First-principles data

With r2SCAN+rVV10, we obtain for the (11-20) surface of Ba4PdCuZn2 (P-6m2) (11.2 Å film) a vacuum work function of 2.59 eV.
With HSE06 hybrid DFT, we obtain for TbCuGe (P63mc) a total magnetic moment per atom of 2.01 μB per atom.